Calculated properties

As2CdSr2 in Pmmn
functional: r²SCAN with spin-orbit coupling
spin splitting at the valence edge in r2SCAN: 0.000 meV
Rashba coefficient of the valence edge in r2SCAN: 0.00 eV Å
spin splitting at the conduction edge in r2SCAN: 0.000 meV
Rashba coefficient of the conduction edge in r2SCAN: 0.00 eV Å
valley splitting of the valence edge in r2SCAN: 0.000 meV